Mo3WS6Te2 (space group Pm, No. 6), neutral H_i, 24-atom simulation cell | LDA | calculated widest gap near the Fermi level: 0.467 eV | calculated gap between filled and empty levels: 0.000 eV
ScRhGe (scandium rhodium germanide) (space group Pnma, No. 62) | PET-OMat-S (machine-learned potential) | volume: 17 Å³/atom
Hf-Cr-Rh compound Hf2CrRh (space group P4/mmm, No. 123), (110)-oriented surface, 6.8-Å-thick slab | HISS | work function: 4.1 eV
Ti-Sn compound Ti3Sn (space group Pm-3m, No. 221), Sc_Ti, dopant: Sc, 16.7% | r2SCAN+D3(BJ)-ATM | density of states within about 0.4 eV of the Fermi level: 1.326 states/eV per atom
Ti8N4O (space group P-4m2, No. 115), neutral Vac_Ti (next to 3 N), 26-atom simulation cell, with respect to the elemental phases | PBEsol | formation energy: 3.3 eV
Hf2CrSi2 (hafnium chromium silicide) (space group P4/mbm, No. 127), (100)-oriented surface, 16.0-Å-thick slab | PBEsol | density of states within about 0.2 eV of the Fermi level: 0.551 states/eV per atom | spin polarisation near the Fermi level: -14.64 % | largest spin moment on one atom: 2.093 μB
(010)-oriented ordered K0.4Li0.6Br surface (space group C2/m, No. 12), 8.4-Å-thick slab | HSE06 | calculated band gap: 5.3 eV
(100)-oriented Pb7Se6Te surface (space group C2/m, No. 12), 13.6-Å-thick slab | MVS | ionization potential: 4.6 eV